cubic iridium copper oxide (Ir<sub>4</sub>Cu<sub>3</sub>O<sub>12</sub>) (space group Im-3), substitutional Au on the Cu site, 1 in 6 | GGA-PBEsol | substitution energy E<sub>sub</sub> 1.58 eV
orthorhombic intermetallic Au<sub>3</sub>Cu<sub>13</sub> (space group Amm2), substitutional Ag on the Au site (next to 2 Au and 10 Cu), 1 in 6 | r²SCAN | substitution energy E<sub>sub</sub> 0.39 eV
trigonal Ga<sub>4</sub>TeS<sub>3</sub> (space group P3m1), substitutional As on the Te site, 1 in 4 | rVV10 (remark: doubtful) | substitution energy E<sub>sub</sub> 0.21 eV
trigonal Hf<sub>6</sub>CN (space group P-31c), substitutional Pb on the Hf site, 1 in 24 | OFR2 (remark: doubtful: it includes the strain energy of another functional's geometry) | substitution energy E<sub>sub</sub> 1.93 eV
monoclinic intermetallic Nb<sub>6</sub>Mo<sub>5</sub>Al (space group C2/m), substitutional Sc on the Nb site (next to 2 Al, 6 Mo and 6 Nb), 1 in 12 | r²SCAN | substitution energy E<sub>sub</sub> 0.61 eV
A15 V3Ge (space group Pm-3n), Mg substituting for Ge, 1 in 8 | mBEEF (remark: doubtful: it includes the strain energy of another functional's geometry) | substitution energy E<sub>sub</sub> 3.38 eV
Sc2ZrN2 (space group R-3m), In substituting for Sc, 1 in 14 | r²SCAN | substitution energy E<sub>sub</sub> 1.75 eV
Sr3Pd (space group Cmcm), Ca substituting for Sr (14-fold site), 1 in 18 | optB88-vdW (remark: doubtful: it includes the strain energy of another functional's geometry) | substitution energy E<sub>sub</sub> -0.01 eV
CaYPt4Sn2 (space group P-6m2), Ag substituting for Pt (next to 3 Ca, 4 Pt, 3 Sn and 1 Y), 1 in 16 | GGA-PBEsol | substitution energy E<sub>sub</sub> 0.80 eV
monoclinic indium aluminum nitride (InAl<sub>7</sub>N<sub>8</sub>) (space group Pm), substitutional Si on the N site (site 5 of 8), 1 in 16 | PBEsol+D3(BJ) (remark: doubtful: it includes the strain energy of another functional's geometry) | substitution energy E<sub>sub</sub> 8.75 eV
Nb6RuIn (space group Pm-3), Au substituting for Ru, 1 in 4 | PET-OMat-S (machine-learned potential) | substitution energy E<sub>sub</sub> 0.06 eV
tetragonal Zr<sub>2</sub>TiGeO<sub>8</sub> (space group I-4), substitutional Sb on the Ge site, 1 in 4 | HSE06 | substitution energy E<sub>sub</sub> 3.39 eV
rhombohedral lanthanum cobalt oxide (LaCoO<sub>3</sub>) (space group R-3c), substitutional Y on the La site, 1 in 8 | PET-MAD-S 1.6 (machine-learned potential) | substitution energy E<sub>sub</sub> 0.10 eV
cubic W (space group Pm-3n), substitutional Si dopant (12-fold site), 1 in 32 | HSE06 (remark: doubtful) | substitution energy E<sub>sub</sub> 0.35 eV
hexagonal titanium molybdenum nitride (TiMoN<sub>2</sub>) (space group P6<sub>3</sub>/mmc), substitutional W on the Mo site, 1 in 8 | PET-OMat-S (machine-learned potential) | substitution energy E<sub>sub</sub> 0.06 eV
cubic Ba<sub>2</sub>SrSeO<sub>6</sub> (space group Fm-3m), substitutional As on the O site, 1 in 24 | r²SCAN+D3(BJ) (remark: doubtful: it includes the strain energy of another functional's geometry) | substitution energy E<sub>sub</sub> 7.31 eV
orthorhombic CuSiO<sub>3</sub> (space group Pmma), substitutional Cl on the O site (2-fold site), 1 in 18 | rVV10 (remark: not the ground state) | substitution energy E<sub>sub</sub> 3.23 eV
MgLaSn (space group P63/mmc), In substituting for Mg, 1 in 12 | LDA (remark: doubtful: it includes the strain energy of another functional's geometry) | substitution energy E<sub>sub</sub> 0.06 eV
orthorhombic indium gallium aluminum antimonide (In<sub>4</sub>GaAlSb<sub>6</sub>) (space group Pmm2), substitutional Cd on the In site (site 2 of 4), 1 in 8 | HSE06 (remark: doubtful) | substitution energy E<sub>sub</sub> -0.08 eV
zinc blende ZnO, substitutional Co on the Zn site, 1 in 16 | HSE06 (remark: doubtful: it includes the strain energy of another functional's geometry) | substitution energy E<sub>sub</sub> -0.10 eV
tetragonal intermetallic TiTaRu<sub>6</sub> (space group P4/mmm), substitutional Pd on the Ru site (next to 8 Ru and 4 Ti), 1 in 24 | TM (remark: doubtful: it includes the strain energy of another functional's geometry) | substitution energy E<sub>sub</sub> -0.12 eV
cubic Mg<sub>8</sub>SiGe<sub>3</sub> (space group Pm-3m), substitutional P on the Ge site, 1 in 6 | PET-OMat-S+D3(BJ) (machine-learned potential) | substitution energy E<sub>sub</sub> -0.49 eV
trigonal strontium iridium phosphide (SrIr<sub>2</sub>P<sub>2</sub>) (space group P3<sub>2</sub>), substitutional Ru on the Ir site (site 1 of 2), 1 in 18 | r²SCAN | substitution energy E<sub>sub</sub> 0.30 eV
tetragonal bismuth copper oxide (Bi<sub>2</sub>CuO<sub>4</sub>) (space group P4/ncc), substitutional Ni on the Bi site, 1 in 8 | GGA-PBEsol (remark: not the ground state) | substitution energy E<sub>sub</sub> 2.17 eV